crystal, case, theory, nuclear quadrupole coupling constant of ¹¹B [MHz], quadrupole asymmetry parameter, spin density integrated over the atom's Voronoi cell [electrons], atomic s spin population ρs (PAW sphere) [electrons], atomic p spin population ρp (PAW sphere) [electrons]
zincblende boron nitride, "Cr_B, charge 0, spin 3/2, about C2v symmetry, nucleus: B with 4 N at 1.53 to 1.58 Å, 2.6 Å from the atom with the most spin, mean of 2 alike", DFT-HSE06, 0.27, 0.46, 0.012, 0.003, 0.007